Simulation summary

Cs₂HgO₂(110) on GaAs(110); r2SCAN+rVV10; work of separation: 0.518 J/m²; shortest distance across: 1.85 Å; interface dipole: -1.88 eV
Pn-3m Cu2O(111) on P63/mmc ScAl3C3(0001); r2SCAN+rVV10; work of separation: 2.89 J/m²; shortest distance across: 1.98 Å; interface dipole: 2.80 eV
Hf-terminated SrHfO₃(101)–Ir(001) interface; r2SCAN+rVV10; spacing: 2.09 Å
Co₂MnGa(110) on Ge(110); r2SCAN+rVV10; shortest distance across: 2.33 Å; interface dipole: 0.227 eV
Ti₃InN(110) on hexagonal MoS₂(0001); r2SCAN+rVV10 (remark: this method failed a lab check: work of separation); work of separation: 2.20 J/m²
NiBr₂(0001) on Si(110), fit 2; r2SCAN+rVV10; work of separation: 0.222 J/m²; shortest distance across: 3.60 Å; interface dipole: 0.0263 eV
rutile-structured TiO₂(101)–Ni(001) interface; r2SCAN+rVV10; spacing: 1.55 Å
F-43m CdSe(100) on Fd-3m Ge(100); r2SCAN+rVV10; work of separation: 1.22 J/m²; shortest distance across: 2.39 Å; interface dipole: 1.22 eV
AlInN₂(010) [wurtzite (10-10)] on BaAu₂P₄(001); r2SCAN+rVV10; shortest distance across: 1.75 Å
junction between AlₓGa₁₋ₓP (x = 0.8125) and InₓGa₁₋ₓP (x = 0.3125) grown on GaP(001); HSE06+SOC; electron barrier from the first layer into the second: 0.386 eV; hole barrier from the first layer into the second: -0.617 eV; calculated first layer's gap: 2.21 eV; calculated second layer's gap: 1.98 eV
CdTe(110) on top of InGaP₂(112) [zincblende (110)]; r2SCAN+rVV10 with HSE06 band edges; valence offset (film less substrate): -0.0466 eV; conduction offset (film less substrate): -0.536 eV
triclinic HfZrO₄(001) [baddeleyite (001)] on top of Ca₂ZnN₂(001); r2SCAN+rVV10 with HSE06 band edges; valence offset (film less substrate): -2.76 eV; conduction offset (film less substrate): 1.01 eV
junction between In₀.₃₇₅Ga₀.₆₂₅As₀.₁₂₅Sb₀.₈₇₅ and Al₀.₄₃₇₅Ga₀.₅₆₂₅As₀.₁₂₅Sb₀.₈₇₅ grown on AlAs₀.₂₅Sb₀.₇₅(001); HSE06+SOC; electron barrier from the first layer into the second: 0.522 eV; hole barrier from the first layer into the second: 0.302 eV; calculated first layer's gap: 0.327 eV; calculated second layer's gap: 1.15 eV
monoclinic Ga₂O₃(100) covered by PtSn(10-11); r2SCAN+rVV10 with HSE06 band edges (remark: this method failed a lab check: a barrier's change between two metals on one substrate); electron barrier: 0.535 eV; hole barrier: 3.63 eV
P63/mmc Zr(0001) on Fm-3m Na2S(110), fit 4; r2SCAN+rVV10; shortest distance across: 2.61 Å; interface dipole: 2.36 eV
InP(100) covered by SrAg₅(10-10); r2SCAN+rVV10 with HSE06 band edges (remark: this method failed a lab check: a barrier's change between two metals on one substrate); electron barrier: 0.229 eV; hole barrier: 1.15 eV
TiC(100) on Rb₂S₃(110); r2SCAN+rVV10 (remark: this method failed a lab check: work of separation); work of separation: 0.506 J/m²
Ca(111) on Cr₂AlC(0001); r2SCAN+rVV10; work of separation: 2.37 J/m²; shortest distance across: 2.83 Å; contact potential: -1.52 eV
HoS(100) on Cu(100), fit 2; r2SCAN+rVV10; work of separation: 1.83 J/m²; shortest distance across: 2.63 Å; contact potential: -2.28 eV
SrPd₂(111) on Au(111); r2SCAN+rVV10; work of separation: 2.14 J/m²; shortest distance across: 2.76 Å; contact potential: -2.36 eV
TaSi₂(10-10) on LaZn(110); r2SCAN+rVV10; work of separation: 2.92 J/m²; shortest distance across: 2.47 Å; contact potential: 1.49 eV
ZrSiO₄(100) on NaErS₂(0001); r2SCAN+rVV10; work of separation: 0.343 J/m²; shortest distance across: 2.35 Å; interface dipole: 0.581 eV
LaCuOS(101) on AlN(10-10); r2SCAN+rVV10; work of separation: 1.44 J/m²; shortest distance across: 1.80 Å; interface dipole: -0.137 eV
monoclinic MoO₂(10-1) on Pt(111); r2SCAN+rVV10; work of separation: 2.03 J/m²; shortest distance across: 2.01 Å; contact potential: -1.04 eV
ScAl₃(110) on W₅Si₃(110); r2SCAN+rVV10; work of separation: 3.34 J/m²; shortest distance across: 2.44 Å; contact potential: -0.613 eV
K₂Te(110) covered by NiGe(101); r2SCAN+rVV10 with HSE06 band edges (remark: this method failed a lab check: a barrier's change between two metals on one substrate); electron barrier: 0.786 eV; hole barrier: 2.00 eV
NaTlO₂(10-14) on top of TiO₂(100) [P4₂/mnm]; r2SCAN+rVV10 with HSE06 band edges; valence offset (film less substrate): 0.610 eV; conduction offset (film less substrate): -0.938 eV
R-3m MgB9N(0001) on Fm-3m AgCl(100); r2SCAN+rVV10; work of separation: 1.29 J/m²; shortest distance across: 1.92 Å; interface dipole: -0.0126 eV
junction between SrSnₓTi₁₋ₓO₃ (x = 0.25) and YₓBi₁₋ₓGaO₃ (x = 0.5) grown on SrTiO₃(001); a dielectric-dependent hybrid+SOC (remark: this method failed a lab check: barrier for electrons); electron barrier from the first layer into the second: 1.35 eV
Im-3m V(110) on P63/mmc Tc(10-10), fit 3; r2SCAN+rVV10; work of separation: 5.85 J/m²; shortest distance across: 2.42 Å; contact potential: 0.508 eV
LaZn₅(11-21) on Mg₂SiO₄(010); r2SCAN+rVV10 (remark: this method failed a lab check: work of separation); work of separation: 1.49 J/m²
2D heterostructure InOBr/PtTeSe; r2SCAN+rVV10 with HSE06 band edges; electron barrier from the lower sheet into the upper: 0.255 eV